Calculated properties

Formula	Space group	System	Theory	Remark	Result
carbon solute at the Σ9 (221)[1-10] coincidence-site-lattice symmetric tilt boundary in bcc molybdenum	-	one solute atom per 0.89 nm²	r2SCAN	not checked against measurements	bulk-to-free-surface segregation energy of an interstitial solute in Mo, solute left as cleaved (negative ⇒ segregation favoured) -1.62 eV
a-InGaZnO (In:Ga:Zn = 5:1:6) with one O atom replaced by N	-	at an O site originally bonded to Ga at 1.82 Å, Zn at 1.85 Å, In at 2.06 Å, Fermi level at the conduction band minimum, against ½N2 and ½O2	HSE06 (relaxed in HSE06)	a learned potential made the glass; not checked against measurements, and a related check on crystals missed; one site in one model	defect formation energy E^f[X^q] for q = +1 4.80 eV; defect formation energy E^f[X^q] for q = 0 4.46 eV; defect formation energy E^f[X^q] for q = -1 3.88 eV
[ReO2F2(OH)(H2O)] in water	-	distorted octahedral, singlet	ωB97M-V/SMD//B3LYP-D4 with no outer waters	-	intrinsic atomic orbital (IAO) charge of the Re atom 2.34 e; average F ligand charge (IAO) -0.57 e; average net charge per oxo ligand from IAO population analysis -0.52 e; IAO partial charge of the OH ligand -0.31 e; net IAO charge on the coordinated water molecule 0.15 e; intrinsic atomic orbital (IAO) charge of the most positive hydrogen 0.443 e
Sn-decorated Σ5 (210)[001] symmetric tilt GB in face-centred cubic Rh	-	substituting for Rh, 1.24 solute atoms per nm²	LAK + Landauer transport	the same calculation in r2SCAN missed its lab check on pure metals' clean boundaries; may not be converged	solute contribution to the specific grain boundary resistance 0.068 fΩ m²; area-specific resistance 0.370 fΩ m²; mean electron reflectivity 46.7 %; areal Landauer conductance 1.263 ×10¹⁵ S/m²
InAs	-	Te substitutional on As, charge +1, no free-carrier scattering, 1e20 defects/cm³	PBEsol (partly with r²SCAN force constants) + T-matrix and Boltzmann transport	the same calculation in r2SCAN missed its lab check on dopants that give free carriers; the defect's scattering is probably a little low; the host's gap nearly or wholly closes in this functional	300 K lattice thermal conductivity with phonon MFPs boundary-limited to 20 nm 2.82 W m⁻¹ K⁻¹; 300 K lattice thermal conductivity with phonon MFPs boundary-limited to 100 nm 5.63 W m⁻¹ K⁻¹; 300 K lattice thermal conductivity with phonon MFPs boundary-limited to 1000 nm 10.3 W m⁻¹ K⁻¹
solid Al2(dmap)2(Me)4	-	molecular crystal, space group P21/c, 4 formula units per primitive cell, hypothetical packing copied from the In analogue, an ordered model of a disordered crystal	rev-vdW-DF2	-	crystal density 1.112 g cm⁻³; unique-axis length 7.653 Å
Al in fcc Cu at the Σ = 11 symmetric tilt boundary, GB plane (113), rotation axis [1-10]	-	substituting for Cu 2.2 Å from the boundary plane, one solute atom per 0.85 nm²	r2SCAN	this method missed its lab check	segregation energy relative to a substitutional site in bulk Cu (negative = favorable segregation) -0.02 eV
gaseous Si(OMe)3	-	name: trimethoxosilicon	binary-encounter-Bethe (BEB) theory on Hartree-Fock orbitals with an ωB97M-V threshold	not checked against measurements	rate coefficient for ionization by electron impact (Maxwell–Boltzmann distribution, k_BT_e = 2 eV) 4.1e-16 m³/s; rate coefficient for ionization by electron impact (Maxwell–Boltzmann distribution, k_BT_e = 3 eV) 2.7e-15 m³/s; rate coefficient for ionization by electron impact (Maxwell–Boltzmann distribution, k_BT_e = 5 eV) 1.7e-14 m³/s; rate coefficient for ionization by electron impact (Maxwell–Boltzmann distribution, k_BT_e = 10 eV) 9.1e-14 m³/s
initially bare NiAl(110), after adsorbing 13.0 S per nm²	-	reaction S(g) → S(surface), 0.92 nm² cell	RPBE//r²SCAN+rVV10	r2SCAN+rVV10 missed its lab check; a rebuilt layer, which a real surface needn't reach	mean reaction energy between zero coverage and this coverage -3.77 eV
W2NiB2	Immm	r2SCAN structure, axes a < b < c	r²SCAN + SOC + Boltzmann transport with a constant relaxation time	the same calculation in r2SCAN missed its lab check on Hall coefficients for a constant mean free path	ordinary Hall effect (OHE) coefficient in a weak a-axis magnetic field at 295 K (negative for electrons) -12.7 ×10⁻¹⁰ m³/C; initial slope dρ_H/dB of the ordinary Hall resistivity for B ∥ b at 295 K (negative if electron-like) -10.4 ×10⁻¹⁰ m³/C; low-field ordinary Hall coeff. (295 K, B ∥ c, n-type negative) 9.69 ×10⁻¹⁰ m³/C; ordinary Hall coefficient R0 in the weak-field limit at 295 K, averaged over directions (negative for electron-like carriers) -4.46 ×10⁻¹⁰ m³/C
β-Si3N4 (0001) with surface densities of 6.0 nm⁻² for OH and 6.0 nm⁻² for NH	-	surface N atom (bonded to 3 Si; 2.8 Å below the surface's top heavy atom; one of 12 alike)	PBEsol ΔSCF on r²SCAN+rVV10 geometries	its lab check passed, but had no case like this; the surface is metastable, as it has a lower form	nitrogen 1s ionisation energy referred to the vacuum level and calibrated against one measured line 403.13 eV
GeAsSe	Pnna	Fe interstitial	r²SCAN+rVV10	this charge state isn't settled	nearest-neighbour Fe–Se distance, charge state +2 2.48 Å; nearest-neighbour Fe–Se distance, charge state +1 2.44 Å; nearest-neighbour Fe–Ge distance, charge state 0 2.30 Å; nearest-neighbour Fe–Ge distance, charge state -1 2.26 Å; nearest-neighbour Fe–Ge distance, charge state -3 2.27 Å
Si	Fd-3m	ordered alloy formed by replacing 1 out of every 16 Si atoms with Sb, neutral Si15Sb cell of symmetry F-43m, in tension along [111], other stresses relaxed	r2SCAN	-	d(Si–Si) (most elongated Si–Si bond, tensile strain ε = 0%) 2.369 Å; d(Si–Si) (most elongated Si–Si bond, tensile strain ε = 1%) 2.382 Å; d(Si–Si) (most elongated Si–Si bond, tensile strain ε = 2.5%) 2.404 Å; d(Si–Si) (most elongated Si–Si bond, tensile strain ε = 5%) 2.446 Å; d(Si–Si) (most elongated Si–Si bond, tensile strain ε = 7.5%) 2.499 Å; d(Si–Si) (most elongated Si–Si bond, tensile strain ε = 10%) 2.563 Å
interstitial F in amorphous InGaZnO4 (cooled at 3 K/ps)	-	at a site where it rests at charge -1 as a fluoride ion, with F bonded to Zn at 1.96 Å, Zn at 2.02 Å, Ga at 2.28 Å, Fermi level at the conduction band minimum, against ½F2	r2SCAN	a learned potential made the glass; not checked against measurements; one site in one model; includes a lasting rearrangement of the glass	defect formation energy E^f[X^q] for q = -1 -2.72 eV
otherwise clean GaN(11-20)	-	reaction OH* → O* + H* (decomposition of an adsorbed fragment; the group's H moves to a surface N atom that is three or more bonds from its site, and its O atom bonds to a surface Ga atom that is two bonds from its site) at two bonded surface atoms (Ga-OH and N-H), 1.14 nm² cell	RPBE//r²SCAN+rVV10	r2SCAN+rVV10 missed its lab check on barriers	activation barrier (from the start of the path) 1.40 eV; reverse activation barrier Ea,r 0.12 eV
the second intermediate in the aqueous oxidation of the Ge-Si bond of GeHF2-SiH3 (a cluster model of SiGe) by HO2⁻	-	3 further explicit waters, etchant at 1 mol/L, multistep oxidation; at this point: with the bond broken and nothing in its place	B3LYP-D4/C-PCM	-	length of the Ge–Si bond to the leaving group 4.533 Å
Al2O3 on cation-terminated In0.5Ga0.5As(001)	-	O atom (bonded to 2 Al at 1.78 to 1.90 Å and 1 In at 2.05 Å; 4.7 Å from the defect's centre; 1.4 Å into the amorphous Al2O3 from the interface) at an O vacancy (charge 0; 4.5 Å into the amorphous Al2O3 from the interface) in a stack	HSE06 ΔSCF	atoms' shifts narrowly missed their lab check; one small model of the interface; the alloy is an ordered stand-in	O 1s core-level shift with respect to the mean binding energy in the interior of a-Al2O3 without the defect -0.58 eV
hydrogen interstitial defect in a-In-W-O, In/W = 14/1	-	charge -1, as a hydroxyl whose O is bonded to In at 2.09 Å, In at 2.24 Å, with the next O 1.98 Å from H	r2SCAN	a learned potential made the glass; this method's wavenumbers just missed their lab check	O-H stretching mode frequency (harmonic) 3518 cm^-1; bond length d(O-H) 0.976 Å; Bader net charge on hydrogen 0.62 e
clean (110) surface of tungsten	-	reaction [CH3O3S]* + MoCl5 → Cl* + [CH3O3S]MoCl4* at a full inhibitor layer of methanesulfonic acid (bound by MeSO3H → CH3SO3* + ½ H2; 6.1 per nm²), 1.48 nm² cell, gas at 10 Pa	transition-state theory on rev-vdW-DF2//r²SCAN+rVV10	not checked against measurements; each molecule is taken to wait as the bound ion; from a constrained structure, not a true saddle; the adsorbed precursor is ionized, so this holds only at about one per cell; with estimated vibrations	Arrhenius activation energy at 400 °C, relative to the adsorbed state 4.61 eV; base-10 logarithm of the unimolecular rate constant from the adsorbed state in s⁻¹ at 400 °C -23.1
amorphous In-Ga-Zn oxide (In:Ga:Zn = 1:3:6)	-	H atom (neighbours Zn at 1.70 Å (which has 3 O), Zn at 1.71 Å (3 O); nearest O at 2.73 and 2.79 Å) at an O vacancy holding one H (charge 0; as H on metal; the missing O was bonded to 4 Zn; nearest metals Zn at 2.0 Å, Zn at 2.0 Å, Zn at 2.0 Å, Zn at 2.2 Å and Zn at 3.2 Å)	HSE06 on r²SCAN geometries	not checked against measurements; a learned potential made the glass; it may ionize in a larger cell; this form is never the stable one in HSE06	one-third of the trace of the ¹H hyperfine tensor 99 MHz; A_min(¹H) (hyperfine principal value of smallest magnitude) 95.0 MHz; ¹H HFCC (intermediate-magnitude principal component) 97.0 MHz; ¹H HFCC (largest-magnitude principal component) 105 MHz
bare CoSi2(111), ending in a Si-Co-Si trilayer	-	Cl atom (bonded to B, and to Si of the surface; one of 3 alike) of intact adsorbed BCl3, coverage 0.91 per nm²	r²SCAN ΔSCF on r²SCAN+rVV10 geometries	its lab check passed, but had no case like this; at best metastable, as a reacted form is lower	Cl 2p3/2 core-level binding energy relative to EF (calibrated against one experimental peak) 199.37 eV
clean C54-TiSi2(001) surface	-	reaction MoCp2H2 → MoH(C5H5)2* + H* (MoCp2H2 = bis(cyclopentadienyl)dihydridomolybdenum), 1.57 nm² cell	RPBE//r²SCAN+rVV10	not checked against measurements; a structure isn't fully relaxed; the slab has a lower form	reaction energy with the products still adsorbed, referenced to the separated reactants -0.47 eV
H interstitial in 1:4:1 (In:Ga:Zn) amorphous In-Ga-Zn oxide	-	mean over 3 sites with 1 In + 2 Ga around the hydroxyl's O, Fermi level at the conduction band minimum, against ½H2	HSE06	a learned potential made the glass; not checked against measurements	defect formation energy E^f[X^q] for q = +1 -0.05 eV
lone gallium atom on a free-standing one-layer 1T-HfSe2 membrane with one missing Se atom in the top face	-	-	HSE06+rVV10 on r²SCAN+rVV10 geometries	the same calculation in r2SCAN+rVV10 missed its lab check	binding energy at the most stable site, relative to the free atom (positive = bound) 2.32 eV; energy of the transition state for crossing the sheet, with the free atom as zero -0.28 eV; relative energy of the deepest site (zero: adatom on pristine sheet) -0.12 eV; energy at the through-sheet saddle point with respect to an adatom on the defect-free sheet 1.91 eV
amorphous Al2O3 on amorphous In3GaZn2O8	-	Ga atom (bonded to 4 O at 1.79 to 1.89 Å; 2.5 Å from the defect's centre; 0.7 Å into the amorphous In3GaZn2O8 from the interface) at an O vacancy with added H (charge +3; 2.2 Å into the amorphous In3GaZn2O8 from the interface) in a stack	PBEsol ΔSCF on HSE06 geometries	atoms' shifts narrowly missed their lab check; one small model of the interface; includes a wider rearrangement of the stack; atoms move off their sites; the passivant doesn't stay bonded at the defect	Ga 2p core-level shift with respect to the mean binding energy in the interior of a-In3GaZn2O8 without the defect 0.22 eV; gallium 2p chemical shift excluding final-state screening, referred to the average photoemission line inside the amorphous In3GaZn2O8 film without the defect 0.15 eV; final-state relaxation component of the gallium 2p photoemission shift from the average line inside the amorphous In3GaZn2O8 before the defect is introduced 0.07 eV
bare InP (110) substrate	-	surface In atom (bonded to 3 P, and to F of the adsorbate; 0.3 Å below the adsorbate-free surface's top heavy atom) beside reacted F2 (split into F (on P) and F (on In)), coverage 0.68 per nm²	PBEsol ΔSCF on r²SCAN+rVV10 geometries	its lab check passed, but had no case like this; its calibration, in a metal, may not carry over; other products may be lower	In 3d5/2 binding energy (referenced to the vacuum level of the adsorbate-free surface, calibrated to one measured line) 448.93 eV
gaseous Ba(C11H21N2)2 (C11H21N2 has SMILES CC(=CC(C)=NC(C)C)[N-]C(C)C)	-	from the crystal with space group C2/c, 2 formula units per primitive cell, hypothetical packing copied from the Sr analogue	rev-vdW-DF2	-	permanent dipole moment 0.34 D; average Ba–N bond length 2.658 Å; average Ba–C bond length 3.190 Å
clean (100) surface of TiN	-	Mo(C6H6)2 adsorbed on a full inhibitor layer of acetylacetone (enol) (bound by Hacac → C5H7O2* + ½ H2; 3.4 per nm²), less one molecule per cell,, 1.78 nm² cell	transition-state theory on r²SCAN+rVV10	not checked against measurements; a structure isn't fully relaxed; its electronic state is in doubt; with estimated vibrations	Arrhenius activation energy Ea,des for desorption of the intact molecule, T = 250 °C 0.41 eV; log10(A_des / s⁻¹) for molecular desorption at 250 °C 16.4; log10 of the molecular desorption rate constant in s⁻¹ at 150 °C 11.5; log10 of the molecular desorption rate constant in s⁻¹ at 250 °C 12.4; log10 of the molecular desorption rate constant in s⁻¹ at 350 °C 13.1
amorphous gallium-zinc oxide (2:1 Ga:Zn)	-	O atom (bonded to 1 Ga and 3 Zn; 3.19 Å from the defect) at an O vacancy holding one H (charge -1; as H on metal; the missing O was bonded to 2 Ga and 2 Zn; nearest metals Ga at 1.1 Å, Ga at 1.7 Å, Zn at 2.5 Å, Ga at 3.2 Å and Zn at 3.4 Å)	HSE06 on r²SCAN geometries	such values missed their lab check; a learned potential made the glass; metals trap two of the electrons, and in HSE06 such forms are almost never as stable as charge +1; includes a lasting rearrangement of the glass	¹⁷O QCC (C_Q) 3.81 MHz
t-Hf0.5Zr0.5O2 (101) slab in vacuum (P42/nmc, 5 cation layers)	-	indexed on a 3.6 × 3.6 × 5.2 Å cell, Hf and Zr in alternate planes, 2×1 cell, bare	one-shot HSE06 on r²SCAN+rVV10 orbitals and geometries	not checked against measurements; the k-mesh can miss a band edge	ionization energy averaged over both surfaces 7.88 eV; mean electron affinity of the two faces 2.25 eV; computed E_gap (counting any surface states) 5.63 eV
MnP-type RhSb	-	r2SCAN structure, axes b < a < c	HSE06	-	ρλ along the a axis at constant λ 21.4 ×10⁻¹⁶ Ω m²; b-axis ρ₀λ figure of merit in the constant-mean-free-path approximation 18.7 ×10⁻¹⁶ Ω m²; ρ₀λ product along c (constant mean free path approximation) 21.8 ×10⁻¹⁶ Ω m²; ρλ (constant λ, from direction-averaged σ) 20.5 ×10⁻¹⁶ Ω m²
fcc Cu(111) / bcc Mo(110) junction	-	the lowest in energy of 3 small samples, listed from the bottom up, matched at 10:8 surface cells, strained by up to 0.9%, each crystal's close-packed rows turned from the last one's by 6°, with about 25% of the atoms exchanged at random between the two interfacial planes	r2SCAN	the mixing is imposed, and needn't be stable	minimum Cu-Mo distance between the bottom Cu layer and the top Mo layer 2.46 Å